DFT results

compound & space group & case & method & remark & calculated energy band gap [eV] & experiment \\
\hline
ZrV2N3 & Immm, No. 71 & keeping the ZrTi2N3 lattice & PBEsol & - & 0.00 & - \\
CsKI2 & R-3m, No. 166 & under 2 GPa & GW (G₀W₀@PBE) & - & 6.30 & - \\
LuScSi2Se7 & C2, No. 5 & under 8 GPa & PBEsol & - & 0.57 & - \\
PtCu3Al8 & C222, No. 21 & - & LDA & - & 0.00 & - \\
LiNbO2 & P63/mmc, No. 194 & under 1.5 GPa & GW (G₀W₀@PBE) & - & 2.46 & - \\
In2O3 & Pbcn, No. 60 & - & RPBE & - & 1.07 & In2O3 (Ia-3): band gap = 2.8 eV (indirect) \\
Lu6ZnInC2 & P4/mmm, No. 123 & - & PBEsol+D3 & - & 0.00 & - \\
zinc-blende InSb & F-43m & -1% uniaxial strain along [001] & HSE03 & doubtful: the step to a band edge, which was taken from another method's bands, may not hold here & 0.00 & unstrained InSb (ZnS type, F-43m): band gap = 0.17 eV (298 K) \\